First-principles data

Task: estimate the harmonic transition-state theory on r2SCAN+rVV10//rev-vdW-DF2 result for the reaction CNC(CH2)NC* → CNCNC* + CH2* on Ni(111) (remark: the same calculation in rev-vdW-DF2 missed its lab check on barriers).
Answer: log10 k<sub>f</sub>(200 °C) in s⁻¹ -5.2, log10 k<sub>f</sub>(300 °C) in s⁻¹ -2.1, log10 k<sub>f</sub>(400 °C) in s⁻¹ 0.1 and log10 of the site-normalized backward rate constant in s⁻¹ at unit coverages, 300 °C 9.0